Simulation summary

HSE06 gives trigonal CaMgRu2O6 (P312, no. 149) (remark: not the ground state) a total magnetic moment per atom of 0.20 μB/atom.
PBEsol predicts that oxygen substituting for chlorine (next to 1 Au) in tetragonal Cs2CuAuCl6 (I4/mmm, no. 139) (1 out of 18) has a substitutional energy of 1.28 eV.
r2SCAN predicts that a neutral Ir-on-Cr antisite in Cr2Ir3B5 (Imm2) (50-atom cell) has a mean outward NN displacement Δr around the defect of 0.060 Å and a maximum displacement of a host atom from its unrelaxed position of 0.109 Å.
rev-vdW-DF2 gives ZrNbMo (Imma) an average DOS within approximately ±0.4 eV of the Fermi level of 1.074 states/eV per atom.
HSE06 gives the (100) tetragonal CaNi2In2 surface (I4/mmm, no. 139) (film thickness 4.3 Å) a WF of 3.40 eV.
PBEsol predicts that the (100) tetragonal TaZn8 surface (I4/mmm, no. 139) (film thickness 4.1 Å) has an average DOS within approximately ±0.2 eV of the Fermi level of 0.644 states/eV per atom.
r2SCAN+rVV10 gives the (010) face of monoclinic silicon (Si) (P21/m, no. 11) (5.8 Å thick hydrogen-passivated film) a calculated energy band gap of 2.58 eV. When bulk Si (phase not stated) is measured, the band gap is 1.12 eV (near room temperature).
PBEsol gives the (10-11) rhombohedral Y4Ru2Ag surface (R-3m, no. 166) (film thickness 8.2 Å) a γ_surf of 1.18 J/m2.
r2SCAN predicts that tin substituting for gallium in orthorhombic Sr4GaSi3 (Pmm2, no. 25) (1 out of 4) has a substitutional energy of -0.33 eV.
r2SCAN predicts that the (11-20) rhombohedral MgB surface (R-3m, no. 166) (film thickness 9.4 Å) has a WF of 3.99 eV.
TM gives the (001) cubic BaPdIn surface (P213, no. 198) (film thickness 10.7 Å) a WF of 3.19 eV.
HSEsol predicts that the (100) tetragonal Rb2MgCl2Br2 surface (I4/mmm, no. 139) (film thickness 5.0 Å) has a calculated energy band gap of 5.24 eV.
r2SCAN predicts that a neutral missing lanthanum atom in tetragonal La2Ru3RhGe4 (P-4m2, no. 115) (30-atom supercell, elemental reference states) has an E_f of 4.73 eV.
r2SCAN+D3(BJ) predicts that a free-standing 2D crystal of monoclinic AlB3N2P2 (Cm, no. 8) (1L) has an optical absorption of the free-standing film at λ = 589 nm of 0.000 % and an optical absorption of the free-standing film at λ = 193 nm of 14.05 %.
SG4 predicts that the (100) surface of ScZr2Au6 (C2/m) (8.6 Å film) has an average DOS within approximately ±0.2 eV of the Fermi level of 0.611 states/eV per atom.
r2SCAN+rVV10 predicts that trigonal Ni2Al2Se5 (P-3m1, no. 164) (remark: not the ground state; doubtful) has a length of lattice vector a of 3.695 Å, a c of 15.44 Å, a ρ of 5.153 g/cm^3, a nearest-neighbor distance averaged over all atoms of 2.395 Å and an average spacing between neighboring layers of 15.44 Å.
HSE06 predicts that orthorhombic Pb2Sb2O4ICl (Amm2, no. 38) has a Debye temperature derived from elastic moduli of 201.2 K.
PBEsol gives the (110) anatase hafnium oxide surface (film thickness 7.0 Å) an E_vac − E_CBM of 2.51 eV. As measured, HfO2 (phase not stated) has an electron affinity of 2.5 eV.
HSE06+D3 gives orthorhombic boron monoselenide (BSe) (Fmm2, no. 42) a length of lattice vector a of 3.219 Å, a cell length b of 14.79 Å, a c of 5.571 Å, a ρ of 4.498 g/cm^3, a nearest-neighbor distance averaged over all atoms of 1.893 Å and an average spacing between neighboring layers of 7.393 Å.
HSE06 predicts that a neutral lithium interstitial defect in monoclinic MgZn3Si2O8 (C2, no. 5) (supercell of 28 atoms) has a calculated widest DOS gap near the Fermi level E_F of 4.552 eV and a calculated highest occupied to lowest unoccupied eigenvalue gap of 0.000 eV.
r2SCAN+D3(BJ) gives zirconium substituting for titanium in tetragonal Ti2NbZn3 (P4/mmm, no. 123) (1 out of 8) an average DOS within approximately ±0.4 eV of the Fermi level of 0.776 states/eV per atom.
r2SCAN+rVV10 gives the (110) tetragonal FeNiZn2 surface (P4/mmm, no. 123) (film thickness 5.5 Å) an average DOS within approximately ±0.2 eV of the Fermi level of 0.603 states/eV per atom, an electron spin polarization in an energy window around E_F of -34.03 % and a largest local spin magnetic moment μ_spin of 2.935 μ_B.
r2SCAN predicts that the (110) cubic HfRhCuAl surface (F-43m, no. 216) (film thickness 6.6 Å) has an average DOS within approximately ±0.2 eV of the Fermi level of 0.513 states/eV per atom.
r2SCAN+SOC predicts that Cl substituting for S (site 1 of 3) in Ti4PdS8 (C2/m) (1 in 16) has an average DOS within approximately ±0.4 eV of the Fermi level of 0.414 states/eV per atom.